Computed values

| compound | case | functional | remark | bulk-based EA of the positively polarized surface [eV] | electron affinity (EA) based on the bulk conduction band edge, on the face with negative polarisation charge [eV] |
|---|---|---|---|---|---|
| freestanding ZrO2 membrane with (111) faces and 6 cation layers, derived from the polar oIII polymorph (Pca2_1) | bare slab, polar direction along c | r2SCAN+rVV10 | not checked against measurements; the k-mesh can miss a band edge | 2.13 | 3.97 |
| freestanding Hf0.5Zr0.5O2 membrane with (111) faces and 3 cation layers, derived from the polar oIII polymorph (Pca2_1) | c-axis polarization, plane-by-plane Hf/Zr alternation, 1 extra F⁻ on the + surface and as many F in place of O on the − surface per 45 Å² cell | HSE06 on r2SCAN+rVV10 geometries | not checked against measurements; the k-mesh can miss a band edge | 2.74 | 2.31 |